{"compound": "Rb2SrSe2O8", "space_group": "R-3m", "method": "hybrid DFT (HSE06)", "mean atomic volume [Å3/atom]": 16.6}
{"compound": "Nb3Ir", "space_group": "Pm-3n", "system": "Zn substituting for Ir, 1 in 8", "method": "PET-MAD-S 1.6 (machine-learned potential)", "energy of substitution [eV]": 1.75}
{"compound": "ordered Si0.25Ge0.75SSe", "space_group": "P1, triclinic", "method": "r²SCAN+D3(BJ)", "mean atomic volume [Å3/atom]": 25.8}
{"compound": "Pb3Sn2HgTe6", "space_group": "Pm, monoclinic", "system": "neutral H(i) center, supercell of 24 atoms", "method": "MS-PBEl", "density of electronic states g(E) within roughly 0.4 eV on either side of the Fermi level [states/eV per atom]": 0.225}